DFT results

Calculations on AlF₂I adsorbed on the Al/Rh termination of RhAl(110) with rev-vdW-DF2 (remark: a pose with a barely broken bond is lower; some starts fell apart, so it may be short-lived) yield a shortest adsorbate-to-substrate Al–Rh bond distance of 2.44 Å, a nearest-neighbour distance from adsorbate Al to surface Al of 2.86 Å, a shortest adsorbate-to-substrate F–Al bond distance of 1.93 Å, an intra-adsorbate Al–F bond length of 1.82 Å and an intra-adsorbate Al–I bond length of 2.49 Å.